{"compound": "cadmium chloride", "system": "two-dimensional (2D) nanosheet, two layers, turned 180°, Cl over a deeper Cl", "method": "PBEsol+D3", "ionization energy [eV]": 8.0}
{"compound": "GeSc₂Se₂Te₂", "system": "two-dimensional (2D) nanosheet, two layers, turned 180°, Se over Se", "method": "hybrid DFT (HSE06)", "remark": "doubtful: the step to a band edge, which was taken from another method's bands, may not hold here", "theoretical band gap [eV]": 0.0}
{"compound": "orthorhombic Fe₂NiB₃", "space_group": "Cmcm", "method": "DFT (PBE)", "largest spin moment on one atom [μB]": 0.748}
{"compound": "KAlF4", "space_group": "I-4m2", "method": "rSCAN", "hole mass (harmonic mean over directions) [m_e]": 3.576}
{"compound": "VGeO4", "space_group": "Cmmm", "system": "1 + 1 superlattice", "method": "DFT (PBE)", "theoretical band gap [eV]": 0.0}
{"compound": "Zn4S3Se", "space_group": "Cm", "method": "DFT (PBE)", "volume [Å³/atom]": 21}
{"compound": "HfSTe", "system": "two-dimensional (2D) nanosheet, two layers, parallel, S over Hf", "method": "PBE+D3(BJ)", "ionization energy [eV]": 5.2}
{"compound": "CoPdNi2Ge2Si2", "space_group": "Pmm2", "system": "2 + 2 superlattice", "method": "DFT (r2SCAN)", "density of states within about 0.4 eV of the Fermi level [states/eV per atom]": 0.247}
{"compound": "tetragonal NbW", "space_group": "P4/nmm", "system": "4 + 4 superlattice", "method": "r2SCAN+D3(BJ)-ATM", "theoretical band gap [eV]": 0.0}
{"compound": "Na4SiGeO6", "space_group": "Cm", "system": "2 + 2 superlattice", "method": "DFT (LDA)", "theoretical band gap [eV]": 3.4}
{"compound": "trigonal NbMoCr₂Al₂C₂", "space_group": "P3m1", "system": "2 + 2 superlattice", "method": "DFT (LDA)", "theoretical band gap [eV]": 0.0}
{"compound": "InGaSe₂", "system": "two-dimensional (2D) nanosheet, two layers, turned 180°, Se over Se", "method": "PBEsol+D3(BJ)", "remark": "doubtful", "ionization energy [eV]": 5.4}
{"compound": "monoclinic ScAlIn₂N₄", "space_group": "P2/m", "system": "1 + 1 superlattice", "method": "DFT (PBEsol)", "theoretical band gap [eV]": 0.7}
{"compound": "orthorhombic Hf₂PtGa", "space_group": "Pmmm", "method": "DFT (LDA)", "theoretical band gap [eV]": 0.0}
{"compound": "rocksalt silver chloride", "method": "DFT (PBEsol)", "energy of formation [eV/atom]": -0.4, "lab value": "formation enthalpy = -127 kJ/mol (cubic, 298 K)"}
{"compound": "YBiO2Cl2", "space_group": "P4mm", "system": "1 + 1 superlattice", "method": "DFT (LDA)", "volume [Å³/atom]": 17}
{"compound": "SnS2", "system": "sheet, two layers, parallel, S over Sn", "method": "DFT (LDA)", "electron affinity [eV]": 5.8}
{"compound": "Ru2IrNi", "space_group": "I4/mmm", "method": "DFT (PBE)", "energy of formation [eV/atom]": 0.1}
{"compound": "molybdenum ditelluride", "system": "two-dimensional (2D) nanosheet", "method": "DFT (PBE)", "ionization energy [eV]": 4.8}
{"compound": "NbSeTe", "system": "two-dimensional (2D) nanosheet", "method": "DFT (LDA)", "density of states within about 0.2 eV of the Fermi level [states/eV per atom]": 1.038}
{"compound": "bismuth telluride", "system": "two-dimensional (2D) nanosheet, two layers, parallel, Te over Te", "method": "RPBE+D3", "electron affinity [eV]": 4.3}
{"compound": "In6N2P2SbAs", "space_group": "P3m1", "system": "1 + 1 superlattice", "method": "DFT (PBE)", "energy of formation [eV/atom]": 0.1}
{"compound": "molybdenum disulfide", "system": "two-dimensional (2D) nanosheet, two layers, parallel, S over S", "method": "rev-vdW-DF2", "electron affinity [eV]": 4.4}
{"compound": "cubic barium stannate", "method": "PBEsol+D3(BJ)", "remark": "doubtful: it includes the strain energy of another functional's geometry", "energy of formation [eV/atom]": -2.4}